Q: What does r2SCAN on HSE06 geometries give for substitutional Al on the Hf site complexed with an O vacancy in HfO2 (hafnium dioxide) (Pca21, orthorhombic) (charge 0, spin 1/2, on the O site with 4 Hf at a mean 2.18 Å, about C1 symmetry, nucleus: Hf with 6 O at 2.03 to 2.22 Å, 3.5 Å from the atom with the most spin) (remark: hardly checked against measurements for such a metal; the electron may be partly the host's own; the orbital term is left out, and may be large; the isotropic part lacks core polarization)?
A: The isotropic component of the ¹⁷⁷Hf hyperfine tensor is 109 MHz and the dipolar ¹⁷⁷Hf hyperfine coupling constant T (A∥ = a_iso + 2T) is 11.1 MHz.